Computed values

Task: estimate the rev-vdW-DF2 result for Zr in place of one Si atom in the top plane of the Si-terminated tetragonal WSi2(112) surface.
Answer: Zr z-coordinate relative to the top atoms of the clean slab (positive towards vacuum) 0.32 Å, distance of Zr from the ideal lattice position 0.33 Å, nearest Zr–W separation 2.69 Å, nearest Zr–Si separation 2.75 Å, Bader net atomic charge Q(Zr) 1.19 e and maximum displacement of the host atoms 0.18 Å

Task: estimate the rev-vdW-DF2 result for Zr in place of one Ta atom 3.7 Å below the N-terminated ε-TaN(10-11) surface.
Answer: Zr z-coordinate relative to the top atoms of the clean slab (positive towards vacuum) -3.68 Å, distance of Zr from the ideal lattice position 0.02 Å, nearest Zr–N separation 2.20 Å, nearest Zr–Ta separation 2.94 Å, Bader net atomic charge Q(Zr) 1.87 e and maximum displacement of the host atoms 0.09 Å